First-principles data

| Crystal | Symmetry | Case | Functional | Result |
|---|---|---|---|---|
| KSrRhF6 | P312, trigonal | +1.5% biaxial strain parallel to (11-20), zero out-of-plane strain | r2SCAN meta-GGA | mean nearest-neighbor separation 2.115 Å; smallest first-neighbour distance of potassium 2.529 Å; maximum distance from K to its first-shell neighbors 2.535 Å |
| Mg2Sc2Cu | I4/mmm, tetragonal | under uniaxial strain of -1% in the [100] direction | DFT (PBEsol) | cell volume per atom 20 Å^3/atom |